1. clean tungsten (110) surface, MoOF4 adsorbed on a full inhibitor layer of butanethiol (bound by BuSH → C4H9S* + ½ H2; 6.1 per nm²), 1.48 nm² cell: optB88-vdW//r2SCAN+rVV10 (remark: not checked against measurements; the adsorbed precursor is ionized, so this holds only at about one per cell) molecular adsorption energy (negative if bound) -1.22 eV
2. bare Cu(111), tricarbonyl(trimethylenemethane)ruthenium adsorbed on a full inhibitor layer of (dimethylamino)dimethyl(octyl)silane (bound by SiMe2(nOct)(NMe2) → SiC12H28N* + ½ H2; 1.3 per nm²), 1.48 nm² cell: optB88-vdW//r2SCAN+rVV10 (remark: not checked against measurements) molecular adsorption energy (negative if bound) -0.75 eV
3. amorphous Al2O3 with 7.2×10¹⁴ OH/cm², MoO2Cl2 adsorbed on a full inhibitor layer of trimethoxy(phenyl)silane (bound by SiPh(OMe)3 + H* → SiC8H11O2* + CH4O; 1.8 per nm²), less one molecule per cell,, 1.11 nm² cell: ωB97M-V//r2SCAN+rVV10 (remark: not checked against measurements; includes a rearrangement of the surface; one patch of a glass that a learned potential made; the slab has a lower form) molecular adsorption energy (negative if bound) -1.49 eV
4. bare Ru(0001), HfCl4 adsorbed on a full inhibitor layer of butylsilane (bound by SiH3(nBu) → SiC4H10* + H2; 6.3 per nm²), 1.57 nm² cell: r2SCAN+rVV10 (remark: not checked against measurements; the reference layer relaxed to a lower form) molecular adsorption energy (negative if bound) -0.36 eV
5. NH2-covered SiO2(101) in the α-cristobalite phase with an areal density of 4.9 NH2/nm², tricarbonyl(trimethylenemethane)ruthenium adsorbed, 1.63 nm² cell: rev-vdW-DF2//r2SCAN+rVV10 (remark: not checked against measurements; the slab has a lower form; the surface is metastable, as it has a lower form) molecular adsorption energy (negative if bound) -0.47 eV
6. pristine TiN(100), MoO2Cl2 adsorbed on a full inhibitor layer of butanoic acid (bound by nPrCOOH → C4H7O2* + ½ H2; 5.6 per nm²), 1.78 nm² cell: rev-vdW-DF2//r2SCAN+rVV10 (remark: not checked against measurements; the adsorbed precursor is ionized, so this holds only at about one per cell) molecular adsorption energy (negative if bound) -0.60 eV
7. a-WO3 surface (4.1 OH nm⁻²) representing the native oxide of tungsten, MoCl5 adsorbed on a full inhibitor layer of 3-hexyne (bound by hexyne + H* → C6H11*; 2.7 per nm²), less one molecule per cell,, 1.46 nm² cell: r2SCAN+rVV10 (remark: not checked against measurements; one patch of a glass that a learned potential made) molecular adsorption energy (negative if bound) -0.93 eV
8. amorphous InGaZnO4 with 6.9 OH per nm², tricarbonyl(trimethylenemethane)ruthenium adsorbed on a full inhibitor layer of aniline (bound by aniline + OH* → C6H6N* + H2O; 4.3 per nm²), less one molecule per cell,, 1.16 nm² cell: optB88-vdW//r2SCAN+rVV10 (remark: not checked against measurements; one patch of a glass that a learned potential made; the slab has a lower form) molecular adsorption energy (negative if bound) -0.90 eV
9. Mo(110) surface covered by half a monolayer of oxygen on triply coordinated sites in a (2×1) pattern, MoO2Cl2 adsorbed on a full inhibitor layer of (dimethylamino)trimethylsilane (bound by SiMe3(NMe2) → SiC3H9* + C2H6N*; 1.1 per nm²), 1.82 nm² cell: optB88-vdW//r2SCAN+rVV10 (remark: not checked against measurements; the inhibitors move aside, over an unknown barrier) molecular adsorption energy (negative if bound) -2.17 eV
10. amorphous HfO2 with 6.7×10¹⁴ OH/cm², tetrakis(dimethylamido)hafnium adsorbed on a full inhibitor layer of CF3COOH (bound by CF3COOH + OH* → C2O2F3* + H2O; 4.2 per nm²), 1.19 nm² cell: HSE06-D3(BJ)//r2SCAN+rVV10 (remark: not checked against measurements; one patch of a glass that a learned potential made) molecular adsorption energy (negative if bound) -0.65 eV
11. bare RuO2(110), HfCl4 adsorbed on a full inhibitor layer of aniline (bound by aniline → C6H6N* + H*; 1.7 per nm²), 1.18 nm² cell: r2SCAN+rVV10 (remark: not checked against measurements; r2SCAN+rVV10's magnetism here may be an artefact) molecular adsorption energy (negative if bound) -3.04 eV
12. wurtzite CoO(0001) with 5.7 bridging OH per nm² (a model of cobalt's native oxide), tricarbonyl(trimethylenemethane)ruthenium adsorbed on a full inhibitor layer of aniline (bound by aniline + OH* → C6H6N* + H2O; 3.6 per nm²), less one molecule per cell,, 1.40 nm² cell: optB88-vdW//r2SCAN+rVV10 (remark: not checked against measurements; this method nearly closes the oxide's gap) molecular adsorption energy (negative if bound) -0.80 eV